Simulation summary

LDA predicts that VCoGe (P63/mmc) has a lowest ω_opt(Γ) (< 0 if imaginary) of 92.58 1/cm.